## wurtzite AlN (P63mc), As on Al's site, charge -1, spin 1/2, about Cs symmetry, nucleus: Al with 4 N at 1.83 to 1.91 Å, 3.42 Å from the atom with the most spin, mean of 2 alike
HSE results
remark: this charge is never the stable one
quadrupole coupling constant C<sub>Q</sub>(²⁷Al): -6.07 MHz
quadrupole asymmetry parameter: 0.32
net unpaired spin inside the atomic Voronoi polyhedron: 0.001 electrons
net s-electron spin within the atom's projector augmented-wave sphere: -0.001 electrons
p contribution to the site's PAW-sphere spin magnetisation: -0.001 electrons
d-projected spin magnetization within the atom's PAW sphere: 0.001 electrons

## sapphire (aluminum oxide), interstitial copper, charge 0, spin 1/2, about C1 symmetry, nucleus: Al with 5 O at 1.79 to 2.21 Å and 1 Cu at 2.12 Å, with the most spin
r²SCAN on HSE06 geometries results
remark: this charge is never the stable one
quadrupole coupling constant C<sub>Q</sub>(²⁷Al): -18.7 MHz
net unpaired spin inside the atomic Voronoi polyhedron: 0.237 electrons